We ran GW (G0W0 from r2SCAN) on BaMg2(AsO4)2 (space group R-3) and found that its theoretical least direct gap is 7.08 eV, its quasiparticle weight at valence top is 0.79, its quasiparticle weight at conduction bottom is 0.85, its theoretical band gap with spin-orbit coupling is 7.06 eV and its theoretical least direct gap with spin-orbit coupling is 7.06 eV.
We ran r2SCAN meta-GGA on Ru5Hf2B2Sb (space group P4/mbm, tetragonal) and found that its field gradient Vzz (Hf) is 9.92 ×10²¹ V/m², its field gradient's asymmetry (Hf) is 0.56, its quadrupole coupling size (Hf) is 809 MHz, its highest NQR line (Hf) is 168 MHz, its field gradient Vzz (B) is 0.15 ×10²¹ V/m² and its field gradient's asymmetry (B) is 0.94.
We ran r2SCAN meta-GGA on Pd5Sr2Sb2 (space group P4/mmm, tetragonal) and found that its states at the Fermi level is 0.40 per eV per atom.
We ran r2SCAN meta-GGA on Nb5PbSe8 (space group C2/m, monoclinic) and found that its bulk modulus is 72 GPa.